DFT results

We ran r²SCAN+rVV10 on a neutral vacant phosphorus site (next to 1 Al and 3 In) in monoclinic In₄Ga₃AlP₈ [#8] (calculated in a cell of 32 atoms) (remark: doubtful: the moment doesn't fit the electron count, so bands are partly filled on this k-mesh) and found that its net spin moment of the cell is 0.778 μB and its largest spin moment on one atom is 0.074 μB.
When substitutional arsenic on the sulfur site (site 4 of 4) in triclinic RbSbS₂ [#2] (sublattice concentration 1/16) is calculated with vdW-DF2, the net spin moment of the cell is 1.003 μB.
We ran r²SCAN+rVV10 on substitutional silver on the tantalum site in trirutile NiTa₂O₆ (12.5% Ag doping) and found that its net spin moment of the cell is 7.973 μB and its largest spin moment on one atom is 1.722 μB.
When substitutional phosphorus on the sulfur site (next to 1 Ba and 5 Sr) in orthorhombic BaSr₃S₄ [#65] (sublattice concentration 1/16) is calculated with r²SCAN+D4, the net spin moment of the cell is 1 μB and the largest spin moment on one atom is 0.667 μB.
When substitutional selenium on the iodine site in a sheet of CaTlTeI (sublattice concentration 1/9) is calculated with r²SCAN+D3(BJ), the net spin moment of the cell is 1 μB and the largest spin moment on one atom is 0.518 μB.
We ran LDA on a neutral vacant tantalum site (4-fold site) in monoclinic KTaO₃ [#15] (calculated in a cell of 40 atoms) (remark: doubtful: the moment doesn't fit the electron count, so bands are partly filled on this k-mesh) and found that its net spin moment of the cell is 2.015 μB and its largest spin moment on one atom is 0.783 μB.
When substitutional antimony on the selenium site in orthorhombic BaYAgS₂Se [#63] (sublattice concentration 1/6) is calculated with r²SCAN, the net spin moment of the cell is 1 μB and the largest spin moment on one atom is 0.243 μB.
We ran r²SCAN on a neutral Al vacancy (next to 4 As) in InAlPAs [Pmm2] (32-atom cell) (remark: doubtful: the moment doesn't fit the electron count, so bands are partly filled on this k-mesh) and found that its net spin moment of the cell is 1.663 μB and its largest spin moment on one atom is 0.294 μB.